Relaxed structures from a DFT study of C on Si's site near the interface of SiO2 on the polar faces of 4H-SiC

They can include metastable forms and reference structures, such as a clean host or a free molecule. Learned potentials proposed many of the starting structures, and made any amorphous part.

A periodic cell (C92H8O63Si119, charge +2), relaxed in r2SCAN:
282
Lattice="11.0972 0 0 -0.4268 11.089 0 -0.8096 0.6209 25.9901" pbc="T T T"
O 1.827 5.495 0.015
C 0.495 5.367 0.301
C 4.196 4.655 0.499
C 4.924 1.66 0.634
C 3.271 7.742 0.612
C 10.868 0.143 0.743
C 1.868 2.487 0.691
C 9.903 3.007 0.702
C 6.185 6.887 0.702
C 8.3 9.063 0.716
C 2.321 10.627 0.738
C 7.931 0.991 0.772
C 7.046 3.875 0.765
C 9.161 6.063 0.815
C 0.213 8.324 0.802
C 5.334 9.864 0.8
Si 3.005 5.956 1.082
Si 3.636 2.954 1.207
Si 0.456 3.581 1.216
Si 5.811 5.138 1.292
Si 7.853 7.356 1.331
Si 4.94 8.144 1.346
Si 1.936 8.877 1.326
Si 7.037 10.315 1.337
Si 1.461 0.731 1.352
Si 6.574 2.177 1.35
Si 8.716 4.292 1.367
Si 10.002 9.548 1.379
Si 4.041 11.081 1.354
Si 9.611 1.341 1.471
Si -0.295 6.671 1.466
C 2.764 5.883 3.033
C 3.625 2.929 3.133
C 0.601 3.675 3.134
C 1.477 0.716 3.233
C 6.597 2.165 3.232
C 8.737 4.374 3.244
C 5.751 5.133 3.188
C 7.899 7.337 3.219
C 4.905 8.103 3.221
C 1.923 8.846 3.212
C 7.046 10.323 3.227
C 4.042 11.064 3.235
C 9.607 1.415 3.309
C -0.21 6.601 3.278
C 10.017 9.554 3.255
Si 2.335 4.162 3.742
Si 3.191 1.212 3.84
Si 5.312 3.413 3.831
Si 4.468 6.366 3.801
Si 1.52 7.11 3.814
Si 6.172 0.448 3.87
Si 0.213 1.943 3.87
Si 8.3 2.652 3.88
Si 10.441 4.867 3.863
Si 7.452 5.614 3.852
Si 9.589 7.842 3.889
Si 6.61 8.585 3.855
Si 3.623 9.337 3.861
Si 0.634 10.068 3.865
Si 8.739 10.777 3.904
C 3.191 1.195 5.743
C 5.317 3.4 5.73
C 2.34 4.151 5.679
C 10.449 4.87 5.742
C 7.452 5.615 5.741
C 4.458 6.36 5.707
C 1.505 7.095 5.715
C 6.604 8.577 5.743
C 6.176 0.434 5.757
C 0.208 1.932 5.756
C 8.301 2.65 5.76
C 9.595 7.829 5.764
C 3.618 9.324 5.753
C 0.633 10.056 5.76
C 8.735 10.777 5.778
Si 1.489 0.697 6.386
Si 9.59 1.421 6.376
Si 6.591 2.155 6.376
Si 3.613 2.916 6.365
Si 0.647 3.653 6.36
Si 8.736 4.377 6.365
Si 5.737 5.128 6.352
Si 2.767 5.861 6.359
Si -0.203 6.596 6.356
Si 7.878 7.341 6.369
Si 4.892 8.083 6.368
Si 1.917 8.819 6.378
Si 10.025 9.554 6.396
Si 7.025 10.296 6.4
Si 4.042 11.046 6.389
C 0.649 3.645 8.244
C 8.737 4.373 8.242
C 5.729 5.128 8.237
C -0.206 6.596 8.235
C 7.869 7.347 8.24
C 1.48 0.689 8.279
C 9.583 1.409 8.251
C 6.584 2.143 8.258
C 3.613 2.905 8.27
C 2.762 5.855 8.263
C 4.89 8.078 8.262
C 1.91 8.811 8.27
C 10.016 9.552 8.278
C 7.018 10.295 8.289
C 4.036 11.037 8.284
Si 6.998 3.871 8.839
Si 9.171 6.125 8.829
Si 7.881 0.931 8.92
Si 4.885 1.666 8.941
Si 1.914 2.415 8.923
Si 10.046 3.12 8.852
Si 4.037 4.621 8.917
Si 1.06 5.359 8.908
Si 6.169 6.843 8.893
Si 3.193 7.577 8.916
Si 0.204 8.312 8.901
Si 8.303 9.059 8.909
Si 5.312 9.797 8.928
Si 2.334 10.537 8.915
Si -0.657 11.28 8.911
C 10.053 3.102 10.716
C 6.982 3.858 10.689
C 9.162 6.128 10.676
C 7.878 0.932 10.83
C 1.907 2.418 10.83
C 4.036 4.617 10.826
C 1.052 5.35 10.818
C 6.164 6.839 10.788
C 3.191 7.575 10.822
C 0.192 8.303 10.79
C 8.294 9.054 10.801
C 5.307 9.793 10.832
C 2.324 10.533 10.803
C -0.669 11.285 10.802
C 4.877 1.66 10.87
Si 8.725 4.368 11.115
Si 1.468 0.687 11.427
Si 5.765 5.103 11.405
Si -0.261 6.57 11.409
Si 7.877 7.309 11.402
Si 1.891 8.809 11.431
Si 10.008 9.553 11.41
Si 9.583 1.435 11.475
Si 6.601 2.175 11.466
Si 3.596 2.91 11.52
Si 0.6 3.632 11.474
Si 2.76 5.853 11.471
Si 4.896 8.07 11.482
Si 7.016 10.29 11.458
Si 4.014 11.009 11.497
C 8.742 4.332 12.838
C 1.473 0.676 13.281
C 5.815 5.077 13.28
C -0.287 6.532 13.305
C 7.9 7.267 13.292
C 1.874 8.795 13.3
C 10.012 9.557 13.274
C 7.017 10.278 13.343
C 9.581 1.448 13.448
C 6.617 2.175 13.393
C 0.562 3.622 13.42
C 2.781 5.857 13.373
C 4.916 8.053 13.421
C 4.011 10.979 13.416
C 3.578 2.916 13.482
Si 7.632 5.438 13.822
Si 8.348 2.88 13.909
Si 10.191 4.795 13.875
Si 1.415 7.074 13.917
Si 9.592 7.815 13.866
Si 0.61 10.043 13.906
Si 6.16 0.427 13.987
Si 3.151 1.142 14.006
Si 0.221 1.871 14.027
Si 5.343 3.412 13.988
Si 4.55 6.296 13.952
Si 6.658 8.525 13.989
Si 8.723 10.773 13.963
Si 2.239 4.195 14.068
Si 3.546 9.213 14.062
C 8.712 4.411 15.168
H 1.245 7.148 15.361
O 9.539 7.937 15.491
O 0.649 10.194 15.547
O 6.039 0.431 15.594
O 2.931 0.999 15.634
O 5.516 3.619 15.612
O 4.793 6.15 15.573
O 6.99 8.55 15.614
O 8.732 10.502 15.589
O 0.421 1.645 15.68
O 1.968 4.465 15.675
O 3.299 8.926 15.668
Si 8.488 8.989 16.166
Si 1.502 0.513 16.274
H 8.689 4.451 16.255
Si 5.178 4.9 16.554
H 10.387 1.754 17.131
Si 2.378 5.104 17.123
O 2.418 6.718 17.093
Si 3.052 8.214 17.133
Si 6.205 0.715 17.169
O 7.429 1.751 17.335
O 3.861 4.539 17.414
O 6.263 5.259 17.683
O 8.767 8.9 17.728
O 4.863 1.408 17.769
O 4.52 8.14 17.783
O 6.076 10.355 17.844
O 1.144 11.424 17.875
O 9.994 1.464 17.964
O 2.053 9.053 18.092
O 1.482 4.551 18.347
Si 8.588 2.081 18.419
O 8.708 3.697 18.588
Si 5.573 9.02 18.623
O 8.946 6.402 18.715
Si 8.376 7.905 18.945
O 6.764 8.003 19.017
Si 1.437 10.25 18.997
Si 4.538 2.181 19.166
O 2.974 2.571 19.294
Si 5.872 5.006 19.284
O 5.476 3.447 19.419
Si 8.691 5.014 19.538
Si 1.851 3.661 19.669
O 8.145 1.313 19.777
H 4.812 5.894 19.75
O 0.087 9.871 19.811
O 4.852 9.519 19.965
O 0.497 2.947 20.194
O 7.212 5.198 20.168
O 2.496 10.624 20.181
O 4.952 1.129 20.316
O 9.005 8.483 20.303
O 9.783 4.807 20.71
Si 4.051 10.72 20.662
O 2.381 4.613 20.907
Si 10.038 9.551 20.913
Si 8.647 1.06 21.286
Si -0.545 3.511 21.319
O 9.218 10.864 21.38
O 9.509 2.362 21.71
O 0.892 6.543 21.897
O 7.325 0.859 22.222
Si 1.601 5.111 22.24
O 4.498 10.59 22.214
O -0.444 8.81 22.252
O 0.398 4.05 22.551
Si 0.283 7.574 22.948
Si 5.591 11.449 23.053
O 2.519 5.399 23.55
O 5.17 1.472 23.835
O -0.744 6.639 23.953
O 1.399 8.034 23.985
O 8.107 4.287 24.098
O 4.289 3.726 24.237
O 9.661 2.028 24.297
O 5.075 6.074 24.26
O 4.111 8.373 24.275
O 2.483 10.275 24.344
O 6.142 10.562 24.283
O 0.013 11.298 24.313
O 2.588 1.727 24.371
O 6.838 8.191 24.357
O 8.745 10.37 24.35
Si 3.75 5.176 24.586
Si 4.099 2.231 24.73
Si 5.405 7.55 24.815
Si 2.618 8.725 24.758
Si 7.351 9.686 24.842
Si 8.547 3.057 24.93
Si 1.511 11.428 24.881
Si 9.632 11.663 24.859
C 9.943 6.374 25.13
O 7.356 1.906 25.38
O 8.692 6.658 25.356
H 1.028 3.054 25.584
H 6.307 4.489 25.658
H -0.629 8.919 25.696
H 4.54 10.499 25.698

A periodic cell (C92H8O63Si119, charge +2), relaxed in r2SCAN:
282
Lattice="11.0972 0 0 -0.4268 11.089 0 -0.8096 0.6209 25.9901" pbc="T T T"
O 9.802 6.383 0.018
C 4.084 4.628 0.473
C 4.94 1.65 0.637
C 1.038 5.269 0.647
C 3.187 7.651 0.611
C 10.861 0.143 0.745
C 7.984 1.086 0.709
C 1.899 2.394 0.742
C 6.104 6.88 0.697
C 0.256 8.394 0.746
C 8.29 9.045 0.702
C 2.346 10.601 0.728
C 10.037 3.079 0.823
C 7.013 3.898 0.758
C 8.863 6.015 0.835
C 5.316 9.841 0.765
Si 2.825 5.862 1.133
Si 3.638 2.902 1.23
Si -0.018 6.675 1.249
Si 6.59 2.175 1.344
Si 5.726 5.14 1.298
Si 4.864 8.124 1.339
Si 1.952 8.883 1.335
Si 7.042 10.352 1.259
Si 1.476 0.678 1.373
Si 0.635 3.577 1.393
Si 8.701 4.233 1.435
Si 7.72 7.417 1.399
Si 9.997 9.535 1.372
Si 4.05 11.068 1.359
Si 9.643 1.367 1.508
C 3.62 2.908 3.147
C 2.745 5.85 3.078
C -0.266 6.57 3.112
C 1.47 0.681 3.243
C 6.593 2.159 3.221
C 0.626 3.625 3.242
C 5.718 5.12 3.182
C 7.845 7.34 3.246
C 4.87 8.092 3.209
C 1.908 8.825 3.206
C 10.002 9.538 3.235
C 7.033 10.332 3.175
C 4.034 11.048 3.23
C 9.601 1.398 3.326
C 8.714 4.356 3.271
Si 5.304 3.392 3.844
Si 2.347 4.133 3.816
Si 4.443 6.358 3.818
Si 1.492 7.086 3.793
Si 9.569 7.823 3.844
Si 6.165 0.44 3.864
Si 3.185 1.188 3.857
Si 0.213 1.902 3.919
Si 8.287 2.623 3.907
Si 10.439 4.851 3.852
Si 7.415 5.604 3.865
Si 6.57 8.603 3.855
Si 3.604 9.324 3.872
Si 0.619 10.042 3.875
Si 8.723 10.76 3.9
C 6.164 0.424 5.746
C 3.179 1.179 5.749
C 5.308 3.386 5.733
C 2.34 4.132 5.714
C 10.436 4.864 5.726
C 7.43 5.602 5.737
C 4.442 6.351 5.71
C 1.47 7.075 5.689
C 9.583 7.807 5.725
C 6.58 8.577 5.734
C 0.196 1.906 5.78
C 8.29 2.635 5.767
C 3.599 9.311 5.751
C 0.615 10.039 5.756
C 8.719 10.759 5.768
Si 1.477 0.676 6.404
Si 9.576 1.399 6.391
Si 6.577 2.142 6.386
Si 3.607 2.897 6.388
Si 0.634 3.638 6.372
Si 8.722 4.368 6.368
Si 5.717 5.116 6.363
Si 2.749 5.85 6.368
Si -0.227 6.584 6.357
Si 7.859 7.334 6.357
Si 4.873 8.074 6.377
Si 1.896 8.803 6.377
Si 10.006 9.534 6.39
Si 7.009 10.288 6.404
Si 4.03 11.033 6.396
C 0.635 3.634 8.242
C 8.726 4.362 8.234
C 5.717 5.116 8.235
C -0.221 6.585 8.225
C 7.858 7.337 8.224
C 1.471 0.673 8.283
C 9.57 1.393 8.252
C 6.573 2.13 8.257
C 3.605 2.89 8.277
C 2.747 5.848 8.26
C 4.878 8.067 8.259
C 1.897 8.795 8.261
C 10.004 9.535 8.267
C 7.007 10.284 8.283
C 4.027 11.024 8.281
Si 6.985 3.862 8.839
Si 9.155 6.117 8.825
Si 7.867 0.921 8.923
Si 4.873 1.655 8.946
Si 1.9 2.404 8.925
Si 10.032 3.109 8.851
Si 4.023 4.612 8.917
Si 1.043 5.35 8.907
Si 6.157 6.835 8.89
Si 3.179 7.568 8.916
Si 0.189 8.302 8.899
Si 8.29 9.049 8.905
Si 5.3 9.787 8.928
Si 2.323 10.523 8.915
Si -0.671 11.266 8.91
C 10.042 3.094 10.707
C 6.976 3.848 10.685
C 9.153 6.118 10.669
C 7.869 0.921 10.825
C 1.897 2.407 10.826
C 4.027 4.608 10.82
C 1.042 5.341 10.812
C 6.157 6.829 10.782
C 3.183 7.566 10.816
C 0.184 8.293 10.784
C 8.287 9.043 10.793
C 5.3 9.783 10.826
C 2.317 10.521 10.799
C -0.677 11.271 10.796
C 4.87 1.649 10.867
Si 8.723 4.353 11.11
Si 1.462 0.672 11.417
Si 5.761 5.091 11.396
Si -0.267 6.558 11.401
Si 7.873 7.297 11.395
Si 1.887 8.796 11.424
Si 10.004 9.54 11.402
Si 7.012 10.276 11.448
Si 9.578 1.423 11.461
Si 6.596 2.162 11.458
Si 3.59 2.897 11.507
Si 0.593 3.619 11.462
Si 2.754 5.842 11.459
Si 4.891 8.058 11.471
Si 4.01 10.995 11.488
C 8.728 4.333 12.832
C 1.466 0.669 13.273
C 5.804 5.073 13.274
C -0.295 6.527 13.299
C 7.89 7.265 13.288
C 1.867 8.788 13.296
C 10.005 9.551 13.268
C 7.011 10.272 13.333
C 9.574 1.445 13.436
C 6.609 2.17 13.387
C 0.554 3.617 13.412
C 2.772 5.851 13.362
C 4.908 8.047 13.413
C 4.006 10.973 13.409
C 3.571 2.91 13.468
Si 7.625 5.432 13.808
Si 8.345 2.872 13.891
Si 10.185 4.787 13.86
Si 4.543 6.29 13.934
Si 1.409 7.065 13.903
Si 9.586 7.807 13.854
Si 0.605 10.034 13.893
Si 8.719 10.769 13.942
Si 6.159 0.419 13.968
Si 3.148 1.136 13.983
Si 0.214 1.864 14.005
Si 5.337 3.404 13.97
Si 2.237 4.185 14.044
Si 6.652 8.519 13.974
Si 3.544 9.206 14.044
C 8.709 4.401 15.157
H 1.244 7.138 15.349
O 9.531 7.935 15.485
O 0.652 10.19 15.54
O 6.052 0.416 15.584
O 2.933 1.005 15.617
O 5.502 3.611 15.603
O 4.778 6.15 15.565
O 6.98 8.553 15.607
O 8.725 10.508 15.575
O 0.411 1.639 15.668
O 1.984 4.458 15.661
O 3.308 8.926 15.662
Si 8.48 8.995 16.141
Si 1.505 0.517 16.243
H 8.69 4.442 16.244
Si 5.175 4.898 16.531
Si 6.209 0.716 17.146
H 10.38 1.704 17.083
Si 2.387 5.108 17.095
O 2.42 6.722 17.098
Si 3.054 8.219 17.116
O 7.429 1.758 17.334
O 3.868 4.55 17.421
O 4.868 1.42 17.744
O 6.268 5.26 17.664
O 8.755 8.927 17.712
O 4.51 8.157 17.803
O 10.005 1.482 17.949
O 6.069 10.373 17.865
O 1.159 11.446 17.852
O 2.054 9.059 18.08
O 1.481 4.545 18.318
Si 8.6 2.103 18.388
O 8.727 3.721 18.558
Si 5.567 9.034 18.632
O 8.95 6.435 18.713
Si 8.372 7.939 18.927
O 6.762 8.016 19.027
Si 1.454 10.274 18.961
Si 4.55 2.187 19.137
O 2.979 2.551 19.272
Si 5.87 5.017 19.256
O 5.469 3.462 19.418
Si 8.689 5.036 19.501
Si 1.867 3.652 19.62
H 4.824 5.915 19.738
O 8.172 1.376 19.78
O 0.095 9.915 19.775
O 4.874 9.528 19.999
O 7.214 5.198 20.15
O 0.512 2.951 20.18
O 2.507 10.642 20.161
O 4.974 1.142 20.292
O 9.005 8.531 20.286
O 9.778 4.827 20.688
Si 4.057 10.743 20.651
O 2.419 4.605 20.856
Si 10.049 9.602 20.865
Si 8.666 1.101 21.278
Si -0.528 3.539 21.277
O 9.247 10.915 21.369
O 9.517 2.414 21.747
O 0.985 6.603 21.811
O 7.351 0.884 22.227
Si 1.655 5.151 22.164
O -0.413 8.857 22.202
O 4.477 10.66 22.224
O 0.412 4.133 22.502
Si 0.231 7.558 22.844
Si 5.614 11.466 23.05
O 2.548 5.439 23.492
O 10.053 6.558 23.5
O 5.277 1.5 23.909
O 1.198 7.861 24.094
O 4.221 3.693 24.217
O 9.163 4.682 24.23
O 6.14 10.517 24.25
O 2.652 1.61 24.34
O 9.856 2.134 24.328
C 10.085 5.593 24.342
O 5.098 6.009 24.301
O 3.994 8.234 24.252
O 2.364 10.121 24.296
O 8.708 10.44 24.345
O 0.01 11.281 24.313
O 6.817 8.139 24.383
Si 3.72 5.153 24.576
Si 4.115 2.198 24.744
Si 5.351 7.523 24.817
Si 2.495 8.587 24.759
Si 7.35 9.658 24.836
Si 10.079 0.593 24.872
Si 1.517 11.352 24.872
Si 8.908 3.175 25.109
O 0.017 5.491 25.155
O 7.528 2.212 25.297
H 1.015 3.019 25.637
H -0.562 9.028 25.641
H 6.246 4.501 25.656
H 4.472 10.469 25.663

A periodic cell (C92H8O63Si119, charge +3, net moment 1 μB), relaxed in r2SCAN:
282
Lattice="11.0972 0 0 -0.4268 11.089 0 -0.8096 0.6209 25.9901" pbc="T T T"
O 1.829 5.49 0.014
C 0.496 5.371 0.298
C 4.196 4.657 0.496
C 4.923 1.662 0.633
C 3.27 7.743 0.61
C 10.865 0.144 0.737
C 1.866 2.49 0.687
C 9.898 3.016 0.693
C 6.184 6.888 0.699
C 8.3 9.061 0.713
C 2.32 10.629 0.734
C 7.923 0.988 0.777
C 7.044 3.878 0.764
C 9.161 6.062 0.813
C 0.212 8.326 0.8
C 5.334 9.865 0.797
Si 3.005 5.958 1.076
Si 3.636 2.956 1.202
Si 0.46 3.588 1.21
Si 1.46 0.732 1.347
Si 6.575 2.178 1.348
Si 5.808 5.141 1.289
Si 7.852 7.358 1.325
Si 4.94 8.146 1.341
Si 1.937 8.879 1.321
Si 7.038 10.315 1.329
Si 4.041 11.083 1.349
Si 8.709 4.3 1.367
Si 10 9.547 1.374
Si 9.604 1.335 1.466
Si -0.295 6.675 1.461
C 2.762 5.885 3.031
C 3.622 2.931 3.131
C 0.598 3.676 3.131
C 1.474 0.718 3.23
C 6.594 2.168 3.232
C 8.735 4.375 3.242
C 5.749 5.135 3.187
C 7.898 7.337 3.216
C 4.904 8.104 3.219
C 1.922 8.848 3.209
C 7.045 10.324 3.224
C 4.041 11.066 3.232
C 9.605 1.42 3.303
C -0.212 6.603 3.276
C 10.015 9.556 3.252
Si 2.333 4.165 3.737
Si 3.19 1.214 3.835
Si 5.31 3.414 3.828
Si 7.448 5.618 3.847
Si 4.466 6.369 3.796
Si 1.519 7.112 3.809
Si 6.609 8.587 3.849
Si 6.172 0.45 3.865
Si 0.212 1.946 3.865
Si 8.295 2.655 3.876
Si 10.438 4.871 3.858
Si 9.587 7.844 3.884
Si 3.621 9.339 3.856
Si 0.632 10.07 3.86
Si 8.737 10.779 3.898
C 3.19 1.196 5.741
C 5.315 3.4 5.729
C 2.338 4.152 5.678
C 10.448 4.87 5.74
C 7.451 5.616 5.738
C 4.456 6.361 5.705
C 1.504 7.096 5.713
C 6.603 8.579 5.741
C 6.175 0.435 5.755
C 0.207 1.934 5.755
C 8.3 2.651 5.758
C 9.595 7.83 5.762
C 3.617 9.325 5.75
C 0.632 10.057 5.757
C 8.736 10.78 5.776
Si 5.735 5.128 6.348
Si 1.488 0.696 6.383
Si 9.589 1.422 6.373
Si 6.589 2.155 6.372
Si 3.612 2.916 6.362
Si 0.646 3.654 6.358
Si 8.735 4.378 6.36
Si 2.766 5.861 6.356
Si -0.203 6.597 6.352
Si 7.877 7.342 6.364
Si 4.892 8.083 6.364
Si 1.917 8.819 6.373
Si 10.025 9.555 6.392
Si 7.025 10.296 6.394
Si 4.042 11.046 6.385
C 0.648 3.646 8.246
C 8.736 4.373 8.241
C 5.728 5.129 8.235
C -0.206 6.596 8.233
C 7.868 7.347 8.238
C 1.479 0.69 8.279
C 9.583 1.41 8.252
C 6.583 2.143 8.256
C 3.612 2.905 8.27
C 2.762 5.856 8.262
C 4.889 8.079 8.26
C 1.91 8.812 8.268
C 10.016 9.553 8.278
C 7.018 10.296 8.286
C 4.035 11.038 8.283
Si 6.996 3.87 8.836
Si 9.172 6.126 8.826
Si 7.881 0.93 8.919
Si 4.885 1.665 8.94
Si 1.915 2.414 8.924
Si 10.045 3.121 8.853
Si 4.037 4.62 8.916
Si 1.062 5.359 8.908
Si 6.17 6.843 8.891
Si 3.194 7.576 8.914
Si 0.205 8.312 8.9
Si 8.304 9.058 8.907
Si 5.313 9.796 8.926
Si 2.335 10.535 8.914
Si -0.656 11.28 8.911
C 10.054 3.101 10.722
C 6.981 3.858 10.688
C 9.162 6.129 10.674
C 7.878 0.932 10.829
C 1.906 2.419 10.831
C 4.036 4.617 10.825
C 1.053 5.35 10.819
C 6.163 6.839 10.786
C 3.191 7.575 10.821
C 0.192 8.303 10.789
C 8.293 9.054 10.799
C 5.306 9.793 10.83
C 2.324 10.533 10.802
C -0.669 11.286 10.802
C 4.876 1.66 10.87
Si 8.717 4.376 11.115
Si 1.466 0.689 11.43
Si 5.762 5.107 11.405
Si -0.263 6.572 11.412
Si 7.873 7.313 11.403
Si 1.889 8.811 11.434
Si 10.006 9.555 11.413
Si 9.58 1.436 11.482
Si 6.6 2.177 11.469
Si 3.595 2.912 11.525
Si 0.6 3.634 11.48
Si 2.758 5.855 11.474
Si 4.894 8.072 11.485
Si 7.014 10.292 11.461
Si 4.012 11.01 11.5
C 8.752 4.322 12.838
C 1.476 0.674 13.282
C 5.821 5.074 13.278
C -0.285 6.529 13.306
C 7.903 7.262 13.29
C 1.875 8.793 13.301
C 10.014 9.554 13.275
C 7.019 10.275 13.343
C 6.62 2.173 13.394
C 0.567 3.62 13.422
C 2.785 5.855 13.375
C 4.919 8.051 13.42
C 4.012 10.976 13.416
C 9.584 1.444 13.451
C 3.582 2.915 13.484
Si 7.632 5.438 13.828
Si 8.348 2.879 13.916
Si 10.192 4.795 13.883
Si 1.414 7.075 13.925
Si 9.592 7.815 13.872
Si 0.609 10.044 13.914
Si 6.159 0.427 13.996
Si 3.152 1.142 14.014
Si 0.223 1.87 14.037
Si 5.344 3.412 13.997
Si 4.551 6.296 13.959
Si 6.658 8.525 13.995
Si 8.722 10.771 13.971
Si 2.239 4.196 14.078
Si 3.545 9.213 14.071
C 8.709 4.414 15.169
H 1.243 7.148 15.368
O 9.539 7.935 15.494
O 6.037 0.432 15.598
O 2.932 0.997 15.638
O 5.522 3.621 15.615
O 4.801 6.149 15.573
O 6.993 8.545 15.615
O 0.649 10.196 15.551
O 8.732 10.499 15.593
O 0.426 1.646 15.683
O 1.963 4.468 15.678
O 3.297 8.922 15.67
Si 8.488 8.987 16.176
Si 1.504 0.513 16.285
H 8.684 4.456 16.256
Si 5.18 4.9 16.563
H 10.399 1.773 17.147
Si 2.376 5.105 17.131
O 2.419 6.718 17.091
Si 3.051 8.214 17.142
Si 6.209 0.711 17.177
O 7.431 1.751 17.333
O 3.859 4.537 17.411
O 6.265 5.261 17.689
O 8.768 8.899 17.735
O 4.865 1.397 17.778
O 4.521 8.142 17.784
O 6.087 10.347 17.838
O 1.145 11.426 17.882
O 9.993 1.462 17.966
O 2.049 9.055 18.092
Si 8.587 2.081 18.42
O 1.479 4.549 18.35
O 8.712 3.698 18.583
Si 5.575 9.019 18.627
O 8.947 6.403 18.718
Si 8.375 7.904 18.954
O 6.763 7.998 19.02
Si 1.435 10.249 19.005
Si 4.538 2.178 19.172
O 2.974 2.57 19.288
Si 5.875 5.003 19.292
O 5.479 3.444 19.414
Si 8.695 5.013 19.537
Si 1.851 3.656 19.671
O 8.142 1.313 19.776
H 4.814 5.89 19.758
O 0.081 9.872 19.81
O 4.855 9.528 19.962
O 0.497 2.939 20.194
O 7.217 5.191 20.174
O 2.493 10.62 20.188
O 4.944 1.133 20.329
O 8.999 8.488 20.311
O 9.787 4.808 20.709
Si 4.048 10.72 20.667
O 2.38 4.607 20.908
Si 10.035 9.555 20.916
Si 8.644 1.062 21.286
Si -0.544 3.51 21.317
O 9.22 10.872 21.384
O 9.495 2.374 21.713
O 0.894 6.542 21.896
O 7.323 0.865 22.226
Si 1.601 5.109 22.24
O 4.497 10.585 22.218
O -0.443 8.813 22.252
O 0.395 4.049 22.552
Si 0.286 7.577 22.943
Si 5.59 11.444 23.053
O 2.519 5.396 23.549
O 5.174 1.469 23.84
O -0.744 6.643 23.952
O 1.397 8.036 23.986
O 8.162 4.298 24.129
O 4.296 3.725 24.236
O 9.665 2.015 24.284
O 5.081 6.069 24.26
O 4.111 8.367 24.271
O 2.491 10.277 24.343
O 8.749 10.358 24.346
O 6.144 10.557 24.281
O 0.018 11.292 24.308
O 2.587 1.73 24.368
O 6.841 8.184 24.356
Si 3.752 5.175 24.581
Si 4.099 2.23 24.727
Si 5.405 7.548 24.811
Si 2.62 8.725 24.754
Si 7.352 9.679 24.838
Si 8.556 3.012 24.947
Si 1.516 11.428 24.876
Si 9.637 11.647 24.852
C 9.947 6.378 25.129
O 7.357 1.899 25.371
O 8.69 6.646 25.353
H 1.03 3.055 25.579
H 6.288 4.494 25.658
H -0.628 8.92 25.693
H 4.539 10.5 25.695
